Compound	Case	Method	Remark	Shortest bond length Zr-O [Å]	Longest bond length Zr-O [Å]	Bond length Zr-Cl (to the adsorbate) [Å]
pristine (-111) facet of m-ZrO2	surface Zr atom (bonded to 6 O, and to Cl of the adsorbate; 1.3 Å below the adsorbate-free surface's top heavy atom; one of 3 alike) beside reacted SOCl2 (split into ClOS (on O and Zr) and Cl (on Zr)), coverage 0.75 per nm²	r²SCAN+rVV10	other products may be lower	2.04	2.21	2.66